compound & space group & theory & result \\
\hline
BaInGa$_{2}$Ge & Imm2 & r2SCAN & mean Bader basin volume (Ba) 27.2 Å³; mean Bader basin volume (In) 24.8 Å³; mean Bader basin volume (Ga) 22.5 Å³; mean Bader basin volume (Ge) 26.4 Å³ \\
Rb2LiAlF6 & R-3m & r2SCAN & mean Bader basin volume (Rb) 22.3 Å³; mean Bader basin volume (Li) 3.2 Å³; mean Bader basin volume (Al) 3.0 Å³; mean Bader basin volume (F) 14.0 Å³ \\
Ba$_{8}$Pd$_{5}$Pt & I$\bar{4}$ & r2SCAN & mean Bader basin volume (Ba) 29.6 Å³; mean Bader basin volume (Pd) 38.5 Å³; mean Bader basin volume (Pt) 39.7 Å³ \\
HoZn$_{5}$ & P6$_{3}$/mmc & r2SCAN & mean Bader basin volume (Ho) 17.2 Å³; mean Bader basin volume (Zn) 16.3 Å³ \\
Ir$_{3}$InB & Pm$\bar{3}$m & r2SCAN & mean Bader basin volume (Ir) 17.3 Å³; mean Bader basin volume (In) 13.7 Å³; mean Bader basin volume (B) 5.4 Å³ \\
V$_{4}$O$_{5}$F$_{7}$ & P2$_{1}$ & r2SCAN+U & mean Bader basin volume (V) 6.9 Å³; mean Bader basin volume (O) 14.5 Å³; mean Bader basin volume (F) 13.6 Å³ \\
NaBiSnCl6 & P-31c & r2SCAN+rVV10 & mean Bader basin volume (Na) 8.9 Å³; mean Bader basin volume (Bi) 20.3 Å³; mean Bader basin volume (Sn) 22.4 Å³; mean Bader basin volume (Cl) 33.4 Å³ \\
KCeMgBr$_{6}$ & P$\bar{3}$1c & r2SCAN+U & mean Bader basin volume (K) 23.2 Å³; mean Bader basin volume (Ce) 21.2 Å³; mean Bader basin volume (Mg) 6.1 Å³; mean Bader basin volume (Br) 43.7 Å³ \\
Na$_{2}$LiGaBr$_{4}$ & Imma & r2SCAN+rVV10 & mean Bader basin volume (Na) 9.6 Å³; mean Bader basin volume (Li) 4.4 Å³; mean Bader basin volume (Ga) 22.1 Å³; mean Bader basin volume (Br) 40.2 Å³ \\
Sn4SbTe3 & I4/mmm & r2SCAN+rVV10 & mean Bader basin volume (Sn) 25.6 Å³; mean Bader basin volume (Sb) 34.0 Å³; mean Bader basin volume (Te) 36.2 Å³ \\
MgZr$_{2}$Zn$_{2}$ & P4/mbm & r2SCAN & mean Bader basin volume (Mg) 8.2 Å³; mean Bader basin volume (Zr) 19.1 Å³; mean Bader basin volume (Zn) 24.8 Å³ \\
La$_{6}$FeGe$_{2}$S$_{14}$ & P3 & r2SCAN & mean Bader basin volume (La) 20.8 Å³; mean Bader basin volume (Fe) 11.5 Å³; mean Bader basin volume (Ge) 12.1 Å³; mean Bader basin volume (S) 27.4 Å³ \\
Y$_{2}$Pt$_{8}$As & Amm2 & r2SCAN & mean Bader basin volume (Y) 15.1 Å³; mean Bader basin volume (Pt) 19.6 Å³; mean Bader basin volume (As) 16.0 Å³ \\
HfNb$_{3}$B$_{4}$ & Pmm2 & r2SCAN & mean Bader basin volume (Hf) 12.6 Å³; mean Bader basin volume (Nb) 13.5 Å³; mean Bader basin volume (B) 10.2 Å³ \\
La$_{5}$Ni$_{2}$Bi & I4/mcm & r2SCAN & mean Bader basin volume (La) 27.3 Å³; mean Bader basin volume (Ni) 26.2 Å³; mean Bader basin volume (Bi) 43.0 Å³ \\
K$_{2}$SrGeCl$_{6}$ & R3 & r2SCAN+rVV10 & mean Bader basin volume (K) 22.3 Å³; mean Bader basin volume (Sr) 18.6 Å³; mean Bader basin volume (Ge) 16.4 Å³; mean Bader basin volume (Cl) 35.8 Å³ \\
CrSeS & P$\bar{3}$m1 & r2SCAN+rVV10 & mean Bader basin volume (Cr) 9.5 Å³; mean Bader basin volume (Se) 24.6 Å³; mean Bader basin volume (S) 21.9 Å³ \\
Mg$_{3}$Pt$_{4}$Ga & I4/mmm & r2SCAN & mean Bader basin volume (Mg) 5.1 Å³; mean Bader basin volume (Pt) 23.7 Å³; mean Bader basin volume (Ga) 11.6 Å³ \\
CoPdGe$_{4}$ & R$\bar{3}$m & r2SCAN & mean Bader basin volume (Co) 12.4 Å³; mean Bader basin volume (Pd) 18.3 Å³; mean Bader basin volume (Ge) 16.8 Å³ \\
Ta5Mo4Mn & P4/mmm & r2SCAN & mean Bader basin volume (Ta) 15.4 Å³; mean Bader basin volume (Mo) 17.6 Å³; mean Bader basin volume (Mn) 14.6 Å³ \\
K$_{2}$Pb$_{2}$Ge$_{2}$O$_{7}$ & P$\bar{3}$ & r2SCAN & mean Bader basin volume (K) 19.6 Å³; mean Bader basin volume (Pb) 27.7 Å³; mean Bader basin volume (Ge) 8.2 Å³; mean Bader basin volume (O) 16.9 Å³ \\
CaNi$_{3}$Ge$_{2}$ & P6$_{3}$/mmc & r2SCAN & mean Bader basin volume (Ca) 13.9 Å³; mean Bader basin volume (Ni) 13.5 Å³; mean Bader basin volume (Ge) 19.3 Å³ \\
FeMo$_{2}$Te$_{4}$ & P1 & r2SCAN+rVV10 & mean Bader basin volume (Fe) 11.9 Å³; mean Bader basin volume (Mo) 15.1 Å³; mean Bader basin volume (Te) 33.1 Å³ \\
CaCd$_{2}$F$_{6}$ & P4$_{2}$/mnm & r2SCAN & mean Bader basin volume (Ca) 11.9 Å³; mean Bader basin volume (Cd) 14.7 Å³; mean Bader basin volume (F) 16.3 Å³ \\
CaRh$_{2}$ & Fd$\bar{3}$m & r2SCAN & mean Bader basin volume (Ca) 12.6 Å³; mean Bader basin volume (Rh) 20.1 Å³ \\
Li6US6 & R-3m & r2SCAN & mean Bader basin volume (Li) 3.8 Å³; mean Bader basin volume (U) 17.3 Å³; mean Bader basin volume (S) 37.3 Å³ \\
Ti$_{5}$AlGe$_{3}$ & P6$_{3}$/mcm & r2SCAN & mean Bader basin volume (Ti) 11.5 Å³; mean Bader basin volume (Ge) 22.4 Å³; mean Bader basin volume (Al) 16.2 Å³ \\
CaNiBi$_{2}$ & P4/nmm & r2SCAN+rVV10 & mean Bader basin volume (Ca) 14.5 Å³; mean Bader basin volume (Ni) 16.5 Å³; mean Bader basin volume (Bi) 33.9 Å³ \\
nickel(II) metaphosphate (NiP$_{2}$O$_{6}$) & C2/c & r2SCAN+U & mean Bader basin volume (Ni) 8.8 Å³; mean Bader basin volume (P) 2.8 Å³; mean Bader basin volume (O) 14.9 Å³ \\
scandium metaphosphate (ScP$_{3}$O$_{9}$) & Cc & r2SCAN & mean Bader basin volume (Sc) 8.4 Å³; mean Bader basin volume (P) 2.8 Å³; mean Bader basin volume (O) 16.9 Å³ \\
Li2BaIn2Sn2 & R-3m & r2SCAN & mean Bader basin volume (Li) 4.1 Å³; mean Bader basin volume (Ba) 30.6 Å³; mean Bader basin volume (In) 32.8 Å³; mean Bader basin volume (Sn) 41.6 Å³ \\
Ti$_{5}$IrZn$_{2}$ & I4/mmm & r2SCAN & mean Bader basin volume (Ti) 11.7 Å³; mean Bader basin volume (Ir) 28.1 Å³; mean Bader basin volume (Zn) 18.7 Å³ \\